Simulation summary

Compound & Space group & Method & Result \\
\hline
K$_{2}$NiCl$_{4}$ & I4/mmm, No. 139 & HSE06 & maximum absolute site-projected moment within Ni spheres 1.66 μ_B \\
NbRh$_{3}$Al$_{2}$ & P4/mmm, No. 123 & r2SCAN & ΔE$_{f}$ -1.0 eV per atom \\
Ba4Nb2TcO12 & R3m & r2SCAN & average Bader volume of Ba 21.6 Å3; average Bader volume of Nb 9.1 Å3; average Bader volume of Tc 9.3 Å3; average Bader volume of O 13.0 Å3 \\
Ti$_{2}$Ta$_{2}$C$_{3}$ & C2/m, No. 12 & r2SCAN & rigidity modulus 148 GPa; Young's modulus of elasticity 367 GPa; Poisson's ratio σ 0.24; volumetric mass density 9.73 g/cm³; bulk modulus 232 GPa; Ranganathan–Ostoja-Starzewski anisotropy index 0.30 \\
Na$_{6}$CdF$_{8}$ & Fm-3m, No. 225 & r2SCAN & conduction-band density-of-states effective mass 0.62 mₑ; effective density of states for electrons at T = 300 K 1.2e+19 cm⁻³; spacing of the two lowest CBs 4.14 eV; effective hole mass 7.4 mₑ; hole DOS effective mass 20 mₑ; valence band effective density of states N$_{v}$ at 300 K 2.2e+21 cm⁻³ \\
orthorhombic europium orthosilicate & - & r2SCAN & per-atom electron population of the occupied O(2p) states 5.0; centre of gravity of the occupied O 2p states with respect to the top of the valence band -6.57 eV \\
TiCrMnIr & F-43m, No. 216 & r2SCAN & bulk modulus 167 GPa \\
BiSb$_{2}$ & Cm, No. 8 & r2SCAN+rVV10 & absorptive part of the interband relative permittivity at 0.5 eV 102; absorptive part of the interband relative permittivity at 0.75 eV 73; absorptive part of the interband relative permittivity at 1 eV 66; absorptive part of the interband relative permittivity at 1.25 eV 63; absorptive part of the interband relative permittivity at 1.5 eV 56; absorptive part of the interband relative permittivity at 2 eV 50 \\
platinum(II) sulfate & C2/c, No. 15 & r2SCAN & conduction-band density-of-states effective mass 3.9 mₑ; effective density of states for electrons at T = 300 K 1.9e+20 cm⁻³; spacing of the two lowest CBs 0.11 eV; effective hole mass 3.6 mₑ; hole DOS effective mass 4.1 mₑ; valence band effective density of states N$_{v}$ at 300 K 2.1e+20 cm⁻³ \\
NiHf$_{2}$N$_{2}$ & I4/mmm, No. 139 & r2SCAN & nearest-neighbour bond length d(Ni–N) 1.93 Å; nearest-neighbour bond length d(Hf–N) 2.23 Å \\
MgMn$_{5}$Rh$_{6}$ & Immm, No. 71 & r2SCAN & worst-axis ρ$_{0λ}$ 41.6 ×10⁻¹⁶ Ω m² \\
Zr2Sb & Pnma & r2SCAN & intensity reflection coefficient at 450 nm 45 %; intensity reflection coefficient at 550 nm 47 %; intensity reflection coefficient at 633 nm 50 %; intensity reflection coefficient at 650 nm 50 % \\
Y3AgIn3Ge2 & P-62m & r2SCAN & real dielectric function ε$_{1}$(633 nm) 4.8; ε$_{2}$ at 633 nm 23 \\
LaMg2Bi3 & Pmc21 & r2SCAN+rVV10 & color coordinate L* 76; a* value 0.00; CIE b* 1; chroma in the CIE L*a*b* colour space 1 \\
Ti2Fe2Ir2InGa & P-4m2 & r2SCAN & unscreened plasma energy of the conduction electrons 2.81 eV; lowest principal unscreened plasma frequency 2.69 eV; energy of the lowest-lying plasmon 15.77 eV; solar absorptance of an opaque sample 47 %; luminous transmittance T$_{lum}$ for a 10 nm thin film 24 %; spectral extent of optical hyperbolicity 0.00 eV \\
AgCd$_{2}$GaSe$_{4}$ & I-42m, No. 121 & r2SCAN+rVV10 & VB1–VB2 splitting 0.10 eV \\